formula & method & remark & segregation energy from the Ru lattice interior, most stable bulk site as reference (negative = stable segregation) [eV] \\
\hline
tin diffusion along the (11$\bar{2}$1)[1$\bar{1}$00] symmetric tilt grain boundary in hexagonal close-packed ruthenium & DFT-r2SCAN & this method missed its lab check & -0.53 \\